1. Sn3SSe2 [P-3m1, trigonal], neutral vacancy on the tin sublattice (next to 6 Se), 24-atom supercell: PW91 theoretical HOMO-LUMO gap 0.000 eV
2. HgTe [F-43m], Bi substituting for Te, 25% Bi: PBEsol0 (remark: doubtful: the k-mesh, or the interpolation on it, may be too coarse) theoretical HOMO-LUMO gap 0.000 eV, net spin magnetisation per cell 0.250 μ_B, maximum local spin moment 0.073 μ_B
3. In2Ga3PAs4 [I-4m2]: DFT (LDA) theoretical HOMO-LUMO gap 0.000 eV
4. Ru4Ge3Si [R3], neutral Ru vacancy (next to 6 Ge, 6 Ru and 1 Si), 32-atom cell: DFT-PBE theoretical HOMO-LUMO gap 0.000 eV
5. ZnGeN2 [P3m1, trigonal], aluminum at the zinc position, 25% Al doping: DFT-PBE theoretical HOMO-LUMO gap 0.000 eV
6. InSb, tellurium at the antimony position, sublattice concentration 1/16: BLYP theoretical HOMO-LUMO gap 0.000 eV
7. Ge6Si [C2/m, monoclinic], antimony at the germanium position (site 3 of 6), sublattice concentration 1/36: AM05 theoretical HOMO-LUMO gap 0.000 eV
8. ScNaO2 [I4_1/amd, tetragonal], zirconium at the scandium position, sublattice concentration 1/8: B3LYP theoretical HOMO-LUMO gap 0.000 eV